First-principles data

* HSbS2 (C2/m), +2.4% biaxial strain in the (010) plane, other dimensions held: mBJ theoretical lowest direct band-gap energy E$_{dir}$ 2.055 eV
* Sc$_2$Ag$_2$AlGa (Amm2): HSE06 (remark: doubtful: the cell and its end members may not have kept one structure) energy relative to the composition-weighted average of ScAgGa and ScAgAl in their P$\bar{6}$m2 forms -1.680 meV per atom
* Li$_2$GaVO$_4$ (I$\bar{4}$): LDA+U mean atomic volume 10.7 Å^3/atom
* Ca$_3$PBr$_3$ (Pm$\bar{3}$m), ε_[001] = -1.5%, uniaxial: HSEsol theoretical lowest direct band-gap energy E$_{dir}$ 2.445 eV
* TiV5W2 (I4/mmm): HSE06 mean atomic volume 14.1 Å^3/atom
* K$_3$GeSe$_3$ (C2/m), under biaxial strain of -3.6% in the (010) plane, other dimensions fixed: r²SCAN0 theoretical energy band gap 3.81 eV
* MoWGe$_4$ (Cmmm), under 6 GPa: r2SCAN lowest zone-centre optic mode frequency (negative when imaginary) 134.0 cm⁻¹
* B$_4$Al$_2$N$_3$P$_3$ (C222): r2SCAN mean atomic volume 10.5 Å^3/atom
* RbMgSb (P4/nmm), under 0.5 GPa: PBEsol (remark: doubtful) static relative permittivity 12.0
* Sr$_2$CdI$_6$ (P$\bar{3}$1m), under 1.5 GPa: HSE06+BSE n$_{BSE}$(589 nm) 2.266
* NaAlS$_2$ (I$\bar{4}$2d), in the unit cell of AgAlS$_2$: HSE06 theoretical lowest direct band-gap energy E$_{dir}$ 5.142 eV
* NaScBi2O6 (R3), +3% biaxial strain in the (0001) plane: r²SCAN+D3(BJ) strain energy per atom 17.03 meV per atom, avg. in-plane stress (+ = tension) 6.520 GPa
* SrAuO$_2$ (R$\bar{3}$m): PBEsol theoretical energy band gap 0.00 eV
* ScSb$_2$S$_4$Br (C2/m): HSE06 lowest zone-centre optic mode frequency (negative when imaginary) 39.29 cm⁻¹
* CoPt$_3$O$_6$ (Cmmm), under 2 GPa: HSE06 (remark: not the ground state) mean atomic volume 10.9 Å^3/atom
* cobalt monosilicide (C2/m): r2SCAN crystallographic density D$_x$ 6.833 g/cm^3, mean nearest-neighbor separation 2.305 Å, lattice parameter along the a axis 8.134 Å, cell length b 2.758 Å, cell length c 3.890 Å, conventional-cell β 104.3 deg [measured: CoSi (P213): density = 6.582 g/cm³ (X-ray)]
* InAl$_3$Sb$_4$ (Amm2): HSE06 theoretical energy band gap 1.46 eV
* MgYPd$_4$ (F$\bar{4}$3m): HSE06 Voigt-Reuss-Hill Poisson ratio ν$_{VRH}$ 0.332, speed of sound (longitudinal, polycrystalline) 4.713 km/s, polycrystalline transverse sound velocity 2.363 km/s, θ$_D$ from the mean sound velocity 302.2 K
* PoGa$_2$Te$_4$ (I4/m): PBEsol (remark: doubtful) static relative permittivity 22.4
* ZrAlB$_4$ (Pmmm), (1,1) superlattice: r2SCAN EPC constant λ 0.353, electron mean free path λ (300 K) 16.52 nm
* CsYIn$_2$BrCl$_5$ (P1): PBEsol average distance between each Br atom and its closest neighbour 2.786 Å
* In2BiSbS6 (Pmn21), +1.5% biaxial strain in the (100) plane, other dimensions held: RS-DDH theoretical lowest direct band-gap energy E$_{dir}$ 2.586 eV
* Zr$_8$ZnCdGa$_2$ (P422): PBEsol speed of sound (longitudinal, polycrystalline) 4.750 km/s, polycrystalline transverse sound velocity 2.346 km/s, θ$_D$ from the mean sound velocity 288.4 K
* HgSbP (P3m1): optB88-vdW theoretical energy band gap 0.00 eV